Computed values

Ba8CeSnIr4O24 in R-3m by r²SCAN -> volume per atom 14 Å³/atom